Calculated properties

formula & symmetry & case & method & d$_{NN}$(Ti), bulk, q = 0 [Å] & Löwdin charge of Ti in the bulk, charge state 0 [e] & local magnetic moment of Ti in the bulk host, charge state 0 (Hirshfeld partitioning) [μB] & relaxation volume in the bulk, charge state 0 [Å³] \\
\hline
gallium monoarsenide (GaAs) & F-43m & titanium on the gallium sublattice at the Ga-core 90° Shockley partial dislocation, Burgers vector 1/6⟨112⟩, line along ⟨110⟩, glide plane (111), core structure: glide set, with the double-period reconstruction, one defect per 16.0 Å of line & r2SCAN & 2.51 & 0.92 & 0.88 & 5.9 \\